- ZB GaAs, point defect Ge(Ga), charge state +1: HSE06 hybrid DFT on-site force constant of Ge (in any direction) 12.0 eV/Å²
- wz-AlN with a cation-site Sc concentration of 16.7%, Al40Sc8N48 SQS (one configuration), (0001) film strained biaxially by 0%, homogeneous +P to -P or reverse switching through the layered hexagonal structure: r2SCAN meta-GGA (remark: the same calculation in r2SCAN+rVV10 missed its lab check; real films switch at far lower fields) intrinsic coercive field from the path's steepest slope (forward) 30.9 MV/cm, intrinsic coercive field from the path's steepest slope (backward) 31.0 MV/cm
- gaseous [Sr(OH)2]2: PBE0-D3(BJ) shortest Sr-O distance (centre to ligand) 2.176 Å, longest Sr-O distance (centre to ligand) 2.512 Å, intrinsic atomic orbital charge on the central Sr 1.86 e, Bader charge on the central Sr 1.66 e, distance between the two central atoms 3.208 Å
- zinc-blende SiGe (No. 216), point defect B(Ge), an ordered alloy, charge -1, Td symmetry, local vibrational mode: the 2nd highest of 2, 3-fold degenerate, in a phonon gap: r2SCAN meta-GGA share of the mode's kinetic energy (on a nearby Ge, the 2nd highest in share of 3 such) 0.02, share of the mode's kinetic energy (on a nearby Ge, the 3rd highest in share of 3 such) 0.02
- amorphous InGaZnO4 with a surface OH density of 6.9 nm⁻², surface O atom (bonded to H and Ga, and to Ga of the adsorbate; donating an H bond to O; 0.2 Å below the adsorbate-free surface's top heavy atom) beside intact adsorbed GaEt3, adsorption density 0.86 nm⁻²: r2SCAN ΔSCF on r2SCAN+rVV10 geometries (remark: its lab check passed, but had no case like this; one small patch, and a learned potential made the glass; the surface is metastable, as it has a lower form) core-level O 1s binding energy (from the vacuum level of the adsorbate-free surface, calibrated to one measured line) 536.68 eV, core-level O 1s binding-energy shift (relative to the substrate's own line) 2.13 eV, initial-state part of the O 1s shift (relative to the substrate's own line) 0.93 eV, final-state (screening) part of the O 1s shift (relative to the substrate's own line) 1.20 eV
- gaseous PbH2, name: lead dihydride: ωB97M-V//ωB97X-D3(BJ) change in the cation's energy on relaxing from the neutral's geometry (the cation is in loosely held pieces) -1.81 eV, change in the anion's energy on relaxing from the neutral's geometry -0.01 eV
- amorphous indium-zinc oxide (1:1 In:Zn), Zn atom (neighbours O at 1.89, 1.93 and 1.99 Å; H at 1.66 Å; nearest metal Zn at 2.95 Å; 1.66 Å from the defect) at interstitial H (charge -1; as H on metal; nearest metals Zn at 1.7 Å, In at 1.9 Å, Zn at 2.5 Å, Zn at 3.2 Å and In at 3.3 Å): LAK ΔSCF on r2SCAN geometries (remark: not checked against measurements; a learned potential made the glass; usually not the lowest form at this charge; without the cell's charged background, about 0.2 eV higher per unit of positive charge) core-level Zn 2p binding-energy shift (relative to its element's mean in the defect-free film) -0.31 eV
- beta-MgAgSb: r2SCAN meta-GGA lattice constant a 4.395 Å, lattice constant c 6.895 Å
- Mo(NMe2)4 adsorbed on bare Mo(110), adsorbed as the whole molecule, 0.89 per square nanometre: rev-vdW-DF2 (remark: partly dissociated, with a bond stretched by over 18%) shortest bond from adsorbate Mo to surface Mo 2.58 Å
- amorphous In-Ga-Zn oxide (In:Ga:Zn = 1:3:2), O atom (bonded to 2 In and 1 Ga; to 2 In, 1 Ga and 1 Zn without the defect; 3.05 Å from the defect) at interstitial H (charge +1; as a hydroxyl; nearest metals Ga at 2.5 Å, Ga at 2.6 Å, In at 2.9 Å, In at 3.3 Å and Zn at 3.5 Å): r2SCAN meta-GGA (remark: such values missed their lab check; a learned potential made the glass) quadrupole coupling C_Q of ¹⁷O 5.06 MHz, field-gradient asymmetry η 0.15
- β-Si3N4(0001) with 6.0 OH and 6.0 NH per nm², reaction C4H12NSi* + H2O → C4H13NOSi + H* at a full inhibitor layer of bis(dimethylamino)dimethylsilane (bound by SiMe2(NMe2)2 + H* → SiC4H12N* + C2H7N; 2.0 per nm²), 1.50 nm² cell, gas at 10 Pa: transition-state theory on ωB97M-V//r2SCAN+rVV10 (remark: r2SCAN+rVV10 missed its lab check on layers' densities and losses; the slab has a lower form) Arrhenius activation energy of the reaction from the adsorbed state (250 °C) 1.43 eV, log10 of the rate constant of the reaction from the adsorbed state in s⁻¹ (250 °C) -2.0, log10 of the reverse rate constant in s⁻¹ (250 °C) -2.6, Arrhenius activation energy of desorption of the gaseous product (250 °C) 0.93 eV, log10 of the rate constant of desorption of the gaseous product in s⁻¹ (250 °C) 9.0, log10 of the reaction probability per collision (250 °C) -16.9
- Mo at the Rh(111)/α-Al2O3(0001) coincidence interface with Al-terminated α-Al2O3, 1 solute per 0.75 nm², 3:1 surface unit cell match, twist angle 30°, Al2O3 strain -2.2% and -2.2%: DFT (PBEsol) (remark: the same calculation in r2SCAN missed its lab check; an idealized interface, with no sites tried inside the Al2O3; the cell's two interfaces act on each other across the thin layer) Rice-Wang change in the work of separation per solute atom (negative if embrittling) (solute on the Rh fracture surface) -0.05 eV
- amorphous Si4O5N2, one CO molecule, at one cell's lowest site, centred 3.04 Å from the nearest atom of the undisturbed glass, closest contact C to O 2.93 Å: PBE0-D3(BJ) on r2SCAN+rVV10 geometries (remark: not checked against measurements; a learned potential made the glass; for the intact gas, which may also react with the glass; a lower site may be missing) solution energy (from the free gas, negative if bound) -0.30 eV
- interstitial oxygen in amorphous indium gallium zinc oxide (In:Ga:Zn = 3:2:1), peroxide configuration when the defect charge is 0, one O coordinated to In at 2.13 and 2.27 Å, the other to In at 2.23, 2.25 and 2.34 Å: HSE06 hybrid DFT (remark: a learned potential made the glass; not checked against measurements, and a related check on crystals missed; a single hole may be bound too weakly; one site in one model) effective correlation energy U -0.67 eV
- Ir (No. 225), chlorine hopping between interstitial positions, rate-limiting transition state for 3D diffusion, Cl adjacent to 7 Ir: r2SCAN meta-GGA shortest Cl-Ir distance 2.06 Å, distance of Cl from the nearest ideal Ir site 1.60 Å, length of Cl's hop 1.67 Å
- clean (001) face of TiSi2 in the C54 structure, C atom (bonded to 3 H and C; one of 2 alike) of intact adsorbed ZnEt2, adsorption density 0.64 nm⁻²: r2SCAN+rVV10 (remark: the thin slab distorts; the surface is metastable, as it has a lower form) shortest bond length C-H 1.09 Å, longest bond length C-H 1.10 Å, bond length C-C 1.53 Å, height above the adsorbate-free surface's top heavy atom 3.5 Å
- SrIn4 (I4/mmm), r2SCAN structure: HSE06 hybrid DFT mean Fermi velocity 11.2 ×10⁵ m/s
- tBuOH adsorbed on bare CoSi2(111), ending in a Si-Co-Si trilayer, coverage 0.91 per nm², intact: rev-vdW-DF2 shortest bond from adsorbate O to surface Si 1.93 Å
- bare Ru(0001), reaction [C4H9S]* + HfI4 → I* + [C4H9S]HfI3 at a full inhibitor layer of butanethiol (bound by BuSH → C4H9S* + ½ H2; 5.7 per nm²), 1.57 nm² cell: rev-vdW-DF2//r2SCAN+rVV10 (remark: not checked against measurements; the separated products may be too high) reaction energy (from the separated reactants to the separated products) 0.19 eV
- gas-phase reaction Zr(OEt)4 + NH3 → Zr(NH2)(OEt)3 + EtOH: ωB97M(2)//PBE0-D3(BJ) (remark: not checked against measurements) reaction enthalpy at 298 K 81.1 kJ/mol
- wurtzite GaN co-doped with Mg (8.33% of cation sites) and Hf (8.33% of cation sites), (0001) film, equibiaxial strain +2%, one SQS realization (Ga40Mg4Hf4N48), single polarization domain: r2SCAN meta-GGA (remark: not checked against measurements) piezoelectric constant e33 1.51 C/m², piezoelectric constant e31 -0.29 C/m², piezoelectric constant e15 -0.16 C/m², piezoelectric constant e31,f of a clamped film -0.80 C/m²
- 4H-SiC, point defect Cu(Si), at the h site of Si, total magnetic moment 1 μ_B for q = -2 and 0 μ_B for q = -3: HISS (remark: such values missed their lab check) emission width at 0 K (hole capture at charge -3) 0.38 eV
- gas-phase dissociative electron attachment e⁻ + ZnEt(OtBu) → Zn(OtBu)⁻ + C2H5: PBE0-D3(BJ)//ωB97X-D3(BJ) (remark: not checked against measurements) thermochemical threshold energy at 0 K 1.23 eV
- wurtzite GaN co-doped with Sr (4.17% of cation sites) and Hf (4.17% of cation sites), cell and ions relaxed to zero stress, one Ga44Sr2Hf2N48 SQS cell, single ferroelectric domain: DFT-LDA (remark: not checked against measurements) elastic constant C11 324 GPa, elastic constant C12 137 GPa, elastic constant C13 109 GPa, elastic constant C33 342 GPa, elastic constant C44 84 GPa